Potassium incorporated on the barium sublattice in BaTa4O6 in P4/mmm (1-in-4 replacement) was studied in PBEsol, where its energy of substitution equals 1.40 eV. The (100) surface of Zr2InAl in I-4m2 (8.3 Å film) was studied in BLYP (remark: doubtful: it includes the strain energy of another functional's geometry), where its surface energy per unit area equals 1.07 J m⁻².